{"formula": "In₄AgZr₅", "sg": "No. 123", "xc": "MACE-MPA-0 (machine-learned potential)", "mean atomic volume [Å^3/atom]": 21.7}
{"formula": "manganese", "sg": "No. 63", "xc": "r2SCAN meta-GGA", "cell parameter a [Å]": 2.444, "b-axis lattice constant [Å]": 9.168, "lattice constant c [Å]": 7.469, "ρ_calc [g/cm3]": 8.723, "mean nearest-neighbor separation [Å]": 2.336, "shortest nearest-neighbor distance [Å]": 2.302, "expt.": "Mn (phase not stated): density 7.4 g/cm³ (293 K, one allotrope, not named)"}
{"formula": "Zn₂PdMg₅", "sg": "No. 69", "xc": "DFT (PBEsol)", "cell parameter a [Å]": 9.798, "b-axis lattice constant [Å]": 9.890, "lattice constant c [Å]": 12.18}
{"formula": "Co₄TiGe₆", "sg": "No. 121", "xc": "MACE-MPA-0 (machine-learned potential)", "G_H [GPa]": 60.65, "Young's modulus (Voigt–Reuss–Hill average) [GPa]": 160.8, "c11 [GPa]": 254.1, "c12 [GPa]": 90.78, "c13 [GPa]": 111.6, "c33 [GPa]": 245.2}